First-principles data

Within PBEsol, ordered Zr0.5Ti0.5Si (space group Pmn21) (+2% (010) biaxial strain) is found to have an average DOS within approximately ±0.2 eV of the Fermi level of 0.314 states/eV per atom.

Within PBEsol, Mg3NiO4 (space group Pm-3m) is found to have a magnetic moment per atom of 0.00 μB/atom.

Within LDA, RuIr2 (space group P-3m1) is found to have a calculated VBM–CBM gap of 0.00 eV.

Within HSE06@PBE, SnSiO4 (space group Cmmm) (+6.75% shear strain between [001] and [010]) is found to have a calculated minimum vertical band gap of 4.132 eV.